## heterobilayer of monolayer H-WTe₂ over a polar monolayer of CuInP₂S₆, √3×√3 on 1×1 cells, rotated by 30°, the polar layer strained to fit, the polar layer's dipole towards H-WTe2, which lies on its side with the Cu
r²SCAN+rVV10 results
remark: not checked against measurements
valence band top relative to E_vac on the upper side, at the folded-zone Γ point of the supercell: -4.888 eV
layer 1 contribution to the VBM (layers counted from the bottom): 0.00 %
layer 2 contribution to the VBM (layers counted from the bottom): 100 %
CBM at Γ of the folded supercell Brillouin zone, referenced to the top vacuum level: -3.829 eV
wavefunction weight on layer 1 from the bottom at the conduction band edge Ec: 94 %
wavefunction weight on layer 2 from the bottom at the conduction band edge Ec: 6 %

## Ge(100)-(2×1), with one H on each dimer atom, Zr atom (in C9H17N2Zr; bonded to 2 N and 5 C, and to Ge of the surface) of the adsorbed product of the step Ge-H* + ZrCp(NMe2)3 → Ge-Zr(C5H5)(NMe2)2* + HNMe2, coverage 0.78 per nm²
PBEsol ΔSCF on r²SCAN+rVV10 geometries results
remark: its lab check passed, but had no case like this; its calibration, in a metal, may not carry over; the product may have lower forms; less sure for a transition metal in a compound
Zr 3d5/2 BE (vs. E_vac of the adsorbate-free surface, one-point calibration to experiment): 184.89 eV

## α-quartz silica, S-S pair (S(O)–S(O)), charge +1, spin 1/2, about C2 symmetry, nucleus: Si with 3 O at 1.59 to 1.60 Å and 1 S at 2.15 Å, 2.15 Å from the atom with the most spin, mean of 2 alike
hybrid DFT (HSE06) results
remark: the isotropic part lacks core polarization
isotropic ²⁹Si hyperfine parameter A_iso: 0.67 MHz
axial component b of the ²⁹Si hyperfine tensor (A∥ = a + 2b): -1.15 MHz

## wurtzite gallium nitride, Li-O pair (Li(Ga)–O(N)), charge 0, spin 1/2, about Cs symmetry, nucleus: N with 4 Ga at 1.95 Å, 3.0 Å from the atom with the most spin
hybrid DFT (HSE06) results
smallest-magnitude principal value of the ¹⁴N hyperfine tensor: 1.12 MHz
principal component of A(¹⁴N) with the second-largest magnitude: 1.17 MHz
largest-magnitude principal component of the nitrogen-14 hyperfine interaction: 8.99 MHz
core spin-polarisation contribution to the ¹⁴N Fermi contact term: -2.52 MHz

## amorphous Ga-Zn-O with Ga:Zn = 1:2, O atom (bonded to 1 Ga and 2 Zn; 3.08 Å from the defect) at an O vacancy (charge +2; the missing O was bonded to 3 Zn; nearest metals Zn at 1.8 Å, Zn at 1.9 Å, Ga at 3.0 Å, Ga at 3.1 Å and Ga at 3.2 Å)
DFT (r2SCAN) results
remark: not checked against measurements; a learned potential made the glass; includes a lasting rearrangement of the glass; without the cell's charged background, about 0.2 eV higher per unit of positive charge; with the core hole its sign may differ
O 1s BE shift (initial state only) vs. mean O BE of the defect-free film: 0.15 eV
O 1s BE shift (initial state only, same atom, defective minus pristine): 0.76 eV

## O vacancy in a sandwich of amorphous Al₂O₃ between TiN(001) electrodes, in the a-Al₂O₃ dielectric, 6.8 Å from the terminating plane of the electrode at interface 2, first shell of 3 Al, density per area 8.6×10¹³ cm⁻²
LAK results
remark: one site in one model; not checked against measurements
E_scav of this O onto an interior N site of the electrode, that N pushed towards or into the interface (negative = favourable): 5.89 eV

## adsorbate-free InP(111)A in its (2×2) phase, reaction CBr4(g) → CBr3* + Br* (dissociative adsorption; CBr3 goes to the P atom and Br to the In atom) at two bonded surface atoms (bare In and bare P), in-plane supercell area 1.80 nm²
transition-state theory on RPBE//r²SCAN+rVV10 results
remark: r2SCAN+rVV10 missed its lab check on barriers; a spin crossing wasn't calculated; this method's largest rise lies between other states
decadic logarithm of the rate per available site in 1/s, from the gas phase over the barrier, at 1 Torr and 400 °C: -2.3
decadic logarithm of the rate per available site in 1/s, from the gas phase over the barrier, at 1 Torr and 550 °C: -1.5
decadic logarithm of the rate per available site in 1/s, from the gas phase over the barrier, at 1 Torr and 700 °C: -0.9

## amorphous In-Ga-Zn-O (In:Ga:Zn = 1:3:6), O atom (bonded to 4 Zn; 3.16 Å from the defect) at an O vacancy holding one H (charge -1; as H on metal; the missing O was bonded to 1 Ga and 2 Zn; nearest metals Ga at 1.8 Å, Zn at 1.9 Å, Zn at 2.5 Å, Ga at 2.9 Å and Zn at 3.4 Å)
LAK on r²SCAN geometries results
remark: such values missed their lab check; a learned potential made the glass; it may ionize in a larger cell; metals trap two of the electrons, and in HSE06 such forms are almost never as stable as charge +1; the sign means little, as η is near 1
oxygen-17 quadrupolar coupling C_Q: -1.52 MHz